Computed values

According to DFT-r2SCAN, monoclinic AgSbS in C2/m, No. 12 (at 6 GPa) has a unit-cell parameter a of 7.002 Å, a b of 4.341 Å, a cell parameter along the c axis of 8.482 Å, a mass density of 6.742 g cm⁻³, an average nearest-neighbor distance of 2.484 Å and a minimum first-shell distance around Sb of 2.484 Å. Experimentally, TiNiGe (NiTiSi type, Pnma) has a density of 7.11 g/cm³ (293 K, X-ray density, X-ray diffraction). According to DFT-r2SCAN, half-Heusler TiNiGe in F-43m, No. 216 has a unit-cell parameter a of 5.620 Å, a mass density of 6.705 g cm⁻³, an average nearest-neighbor distance of 2.434 Å and a Ni–neighbour distance averaged over the 8 closest atoms of 2.434 Å. According to DFT-r2SCAN, hexagonal V₄GaGeC₂ in P-6m2, No. 187 has a unit-cell parameter a of 2.958 Å, a cell parameter along the c axis of 12.40 Å, a mass density of 6.537 g cm⁻³ and an average nearest-neighbor distance of 2.176 Å. At the DFT-r2SCAN level, orthorhombic W₃S₈O in Cmmm, No. 65 (at 2 GPa) shows a unit-cell parameter a of 9.025 Å, a b of 15.56 Å, a cell parameter along the c axis of 4.394 Å, a mass density of 4.435 g cm⁻³, an average nearest-neighbor distance of 2.256 Å and a minimum first-shell distance around O of 2.197 Å. At the DFT-HSE06 level, orthorhombic LaTaN₂O in Pmc2₁, No. 26 shows a unit-cell parameter a of 4.071 Å, a b of 5.667 Å, a cell parameter along the c axis of 5.741 Å, a mass density of 9.124 g cm⁻³ and an average nearest-neighbor distance of 2.068 Å. At the DFT-HSE06 level, Rb2CsKAg4S4 in C2/m (+1% biaxial strain in the (100) plane) shows a unit-cell parameter a of 21.14 Å, a b of 4.437 Å, a cell parameter along the c axis of 7.718 Å, a mass density of 4.440 g cm⁻³, an average nearest-neighbor distance of 2.876 Å and a minimum first-shell distance around S of 2.543 Å. According to DFT-r2SCAN, Ge2Sn3 in R3m (+1.5% biaxial strain in the (0001) plane) has a unit-cell parameter a of 4.470 Å, a cell parameter along the c axis of 53.47 Å, a mass density of 5.400 g cm⁻³, an average nearest-neighbor distance of 2.668 Å, a minimum first-shell distance around Sn of 2.651 Å and a maximum distance from Sn to its first-shell neighbors of 2.856 Å. According to DFT-r2SCAN, cubic gallium tantalate in F-43m, No. 216 has a unit-cell parameter a of 8.429 Å, a mass density of 3.490 g cm⁻³ and an average nearest-neighbor distance of 1.818 Å.